{"compound": "MgPt3B", "space_group": "C2", "method": "r2SCAN", "CIE L*": 78, "CIELAB a*": 2, "b* value": 3, "CIE 1976 a,b chroma": 3}
{"compound": "Sr2CaZn4Ga3", "space_group": "P-4m2", "method": "r2SCAN", "CIE L*": 81, "CIELAB a*": 0.00, "b* value": -1, "CIE 1976 a,b chroma": 1}
{"compound": "Pd9Zn2Sb", "space_group": "P4/mmm", "method": "r2SCAN", "CIE L*": 83, "CIELAB a*": 1, "b* value": 1, "CIE 1976 a,b chroma": 1}
{"compound": "As4 Cu3 Ni1 Sr2", "space_group": "P-4m2, No. 115", "method": "r2SCAN", "CIE L*": 66, "CIELAB a*": 21, "b* value": -1, "CIE 1976 a,b chroma": 21}
{"compound": "Fe4Ir2AlSi", "space_group": "P-4m2", "method": "r2SCAN", "CIE L*": 82, "CIELAB a*": -2, "b* value": 12, "CIE 1976 a,b chroma": 12}
{"compound": "As2 Bi1 S3 Sc6", "space_group": "C2/m, No. 12", "method": "r2SCAN", "CIE L*": 64, "CIELAB a*": 2, "b* value": -4, "CIE 1976 a,b chroma": 5}
{"compound": "Cu1 Mg2 Zn2", "space_group": "Pmmn, No. 59", "method": "r2SCAN", "CIE L*": 89, "CIELAB a*": 0.00, "b* value": -2, "CIE 1976 a,b chroma": 2}
{"compound": "YbNiC2", "space_group": "Amm2", "method": "r2SCAN", "CIE L*": 67, "CIELAB a*": 2, "b* value": 2, "CIE 1976 a,b chroma": 2}
{"compound": "Ag10 Ca1 In2", "space_group": "Fmmm, No. 69", "method": "r2SCAN", "CIE L*": 92, "CIELAB a*": -1, "b* value": 4, "CIE 1976 a,b chroma": 4}
{"compound": "Ag1 S4 Ta2", "space_group": "P-3m1, No. 164", "method": "r2SCAN+rVV10", "CIE L*": 63, "CIELAB a*": -2, "b* value": -5, "CIE 1976 a,b chroma": 6}
{"compound": "Ag3 Sc1 Zn4", "space_group": "P4/mmm, No. 123", "method": "r2SCAN", "CIE L*": 77, "CIELAB a*": 4, "b* value": 0.00, "CIE 1976 a,b chroma": 4}
{"compound": "B2 Mn1 Ta2", "space_group": "Immm, No. 71", "method": "r2SCAN", "CIE L*": 77, "CIELAB a*": 2, "b* value": 7, "CIE 1976 a,b chroma": 7}